First-principles data

- BaMgAgGa [R3m, No. 160], 1.5 GPa: GGA-PBEsol volume 26.3 Å³/atom
- LiTaIrAl [F-43m]: optB86b-vdW hole mass (harmonic mean over directions) 0.279 m_e, shear modulus (Hill average) 101.5 GPa, Young's modulus (Hill average) 257.3 GPa, elastic constant C11 267.9 GPa, elastic constant C12 143.2 GPa
- Cu2SO3 [P2_1/c, No. 14], (010) plane strained biaxially by +0.8%: r²SCAN onset of strong absorption (10 per μm) 2.601 eV, reflectance at 589 nm 20.30 %, refractive index at 589 nm 2.636, extinction coefficient at 589 nm 0.094, refractive index at 193 nm 1.804, extinction coefficient at 193 nm 0.807
- iron diboride [Pmmn, No. 59]: DFT-LDA density of states within about 0.2 eV of the Fermi level 0.291 states/eV per atom
- Sc3Co2Al4 [P-6, No. 174], NM calculation: r²SCAN density of states within about 0.2 eV of the Fermi level 0.623 states/eV per atom, energy relative to the ferromagnetic start 89.02 meV per Co atom
- Sn2PtS6 [C2/m], -1% biaxial strain in the (001) plane: r²SCAN+D3(BJ) energy relative to the unstrained cell 1.324 meV/atom, mean in-plane stress, positive in tension -0.938 GPa
- La2PdAl [P4/mmm, No. 123]: OFR2 volume 25.2 Å³/atom
- LuGaSn2 [P4/nmm, No. 129]: HSE lowest optical phonon at the zone centre (negative if imaginary) 26.95 cm⁻¹